DFT results

- bare Mo(110), surface Mo atom (bonded to 10 Mo, and to O of the adsorbate; 0.2 Å above the adsorbate-free surface's top heavy atom; one of 3 alike) beside intact adsorbed Hf(OMe)4, coverage 0.89 per nm²: r²SCAN on r²SCAN+rVV10 geometries Bader effective charge of molybdenum in the ground state 0.28 e, final-state partial charge on Mo from Bader analysis, including the charge of the core hole -0.16 e, range of initial-state Mo 3d5/2 core-level shifts among like atoms (max − min) 0.20 eV